Calculated properties

Compound, Symmetry, System, Method, Calculated widest gap near the Fermi level [eV], Calculated gap between filled and empty levels [eV]
Sr2GeTe4, Ama2, "V_Te⁰ center (site 2 of 3), 28-atom cell", DFT (LDA), 0.440, 0.440